[r²SCAN+rVV10] unsupported 6-cation-layer (001) slab cleaved from ferroelectric o-HfO2 (Pca21), c as the polar axis, biaxial strain of -1.5%, OH⁻/H⁺ adsorbed on the positive/negative polar surfaces, 1 each per 25 Å² (remark: not checked against measurements): cation layer 1–2 spacing change vs. bulk (layer 1 at the positive polar face) = -3.4 %, cation layer 2–3 spacing change vs. bulk (layer 1 at the positive polar face) = -0.4 %, cation layer 3–4 spacing change vs. bulk (layer 1 at the positive polar face) = -0.4 %, cation layer 4–5 spacing change vs. bulk (layer 1 at the positive polar face) = 0.3 %, cation layer 5–6 spacing change vs. bulk (layer 1 at the positive polar face) = -0.9 %